{"compound": "neighborite (NaMgF₃)", "method": "r2SCAN", "static k value": 6.8}
{"compound": "CsMnSb", "space_group": "P4/nmm", "method": "r2SCAN+rVV10 and PBEsol+U", "static k value": 11.6}